DFT results

- V_O–2F complex near the a-Al<sub>2</sub>O<sub>3</sub>/bixbyite In<sub>2</sub>O<sub>3</sub>(001) interface, 5.2 Å into the amorphous Al2O3 from interface 1: r²SCAN (remark: one site in one model; a nearby site is lower; a lower state of another sort isn't counted; a lower structure may be missing; not checked against measurements) binding energy (positive if bound) relative to 2 separate atoms of interstitial F 5.2 Å into the amorphous Al2O3 (Fermi level at the VBM of bixbyite In2O3) 3.61 eV, binding energy (positive if bound) relative to 2 separate atoms of interstitial F 5.2 Å into the amorphous Al2O3 (Fermi level at mid-gap of bixbyite In2O3) 3.61 eV, binding energy (positive if bound) relative to 2 separate atoms of interstitial F 5.2 Å into the amorphous Al2O3 (Fermi level at the CBM of bixbyite In2O3) 3.61 eV